[PBEsol] cubic Sc₂AgSn (#225) (remark: without LO-TO splitting): highest Γ-point phonon frequency = 211 cm-1
[r²SCAN] cubic Co₃Ni (#221), at 1.5 GPa: volume per atom = 10.6 Å³ per atom
[PBEsol] rhombohedral Nb₃Mo₄ (#160): electrical resistivity at 300 K = 5.7 μΩ cm
[PBEsol] rhombohedral GaAl₃BAs₅ (#160), +1.5% biaxial strain in the (0001) plane, other dimensions held: strain-induced change in total energy = 5.182 meV per atom, average in-plane stress (σxx + σyy)/2 (tensile > 0) = 2.554 GPa